Simulation summary

PBEsol predicts that V3Hf2Ta3C8 (Pm) (+2% biaxial strain in the (100) plane) has a V/N of 10.9 Å³/atom. SevenNet-0 (machine-learned potential) predicts that SrCaNb2O6 (P4/mmm) has a V/N of 13.5 Å³/atom.